Computed values

BiCaIMg (space group No. 166) by rVV10 → formation energy -1.07 eV per atom
ordered Cs0.5Rb0.5H2N (space group No. 6) by RPA@r2SCAN → formation energy -0.34 eV per atom
F6InNaSr (space group No. 149) by LDA → formation energy -3.24 eV per atom
Ge2Mo3SiTa3 (space group No. 189) by SevenNet-0 (machine-learned potential) → formation energy -0.46 eV per atom
CaGe2Ir (space group No. 166) by HSE → formation energy -0.55 eV per atom
CaIr2C2 (space group Fddd) by r2SCAN+SOC → formation energy 0.06 eV per atom
Ba3In2O6 (space group No. 139) by r²SCAN → formation energy -2.41 eV per atom
MoAlC (space group P4/nmm) by HSE (remark: doubtful: it includes the strain energy of another functional's geometry) → formation energy 0.14 eV per atom
NNb3P3Ta (space group No. 8) by HSE → formation energy -1.02 eV per atom
BiCs2PSr2 (space group No. 99) by GGA-PBEsol → formation energy -0.73 eV per atom
MgAl2HfN4 (space group P2/m) by MS0 → formation energy -1.39 eV per atom
AuPbZr (space group No. 187) by PET-OMAD-S (machine-learned potential) → formation energy -0.20 eV per atom
AlNbZn2 (space group No. 123) by r2SCAN+SOC → formation energy -0.33 eV per atom
BaOSZn (space group No. 186) by r2SCAN+D3(BJ)-ATM → formation energy -2.04 eV per atom
Fe2MnSn (space group No. 225) by r²SCAN (remark: not the ground state; doubtful) → formation energy 0.19 eV per atom
FeLaMnSn2 (space group No. 119) by PET-OMat-S (machine-learned potential) (remark: not the ground state) → formation energy -0.22 eV per atom
Bi2Pd (space group No. 205) by SevenNet-l3i5 (machine-learned potential) → formation energy -0.20 eV per atom
Au2Si2Y (space group No. 139) by r²SCAN → formation energy -0.61 eV per atom
NZnZr3 (space group No. 47) by GAM → formation energy -0.48 eV per atom
K2Na2S4Th (space group No. 12) by r2SCAN+D4+SOC → formation energy -1.75 eV per atom
GeSiV (space group No. 153) by r²SCAN → formation energy -0.26 eV per atom
ordered H2Mg0.5Cd0.5O2 (space group No. 1) by GGA-PBEsol → formation energy -1.44 eV per atom
SnPb4Se4Te (space group R3m) by N12 (remark: doubtful: it includes the strain energy of another functional's geometry) → formation energy -0.42 eV per atom
MgN2Sn (space group No. 122) by GGA-PBEsol → formation energy -0.42 eV per atom